DFT results

Within PBE, CaPbAl4Te8 [P422] is found to have a formation energy of -0.61 eV per atom. Within PET-OMat-S+D3(BJ) (machine-learned potential), Cd2AsBr [R3m] is found to have a formation energy of -0.33 eV per atom. Within PBEsol, Hf4CN3 [Pm-3m] (+1% biaxial strain in the (001) plane) is found to have a volume of 11.8 Å³ per atom. Within PBEsol, Mn3WP2As2 [Pm] is found to have a net magnetic moment of 0.69 μB per atom. ordered W0.75Mo0.25S2 [P-6m2] was studied in SevenNet-0 (machine-learned potential) (remark: doubtful: it includes the strain energy of another functional's geometry), where its formation energy equals -0.88 eV per atom. An atomically thin sheet of WSeTe was studied in SevenNet-l3i5 (machine-learned potential), where its lowest optical phonon at the zone centre (negative if imaginary) equals 94.71 cm⁻¹. Within PBE, Cd4SbB3O10 [Cm] (under biaxial strain of -3% in the (010) plane) is found to have a longest distance from O to its first shell of neighbours of 2.001 Å and a strain normal to the (010) plane of 2.483 %. ordered Si0.5Ge0.375Sn0.125 [Pm] (under biaxial strain of +0.75% in the (100) plane) was studied in HSEsol (remark: doubtful: the step to a band edge, which was taken from another method's bands, may not hold here), where its theoretical band gap equals 0.00 eV.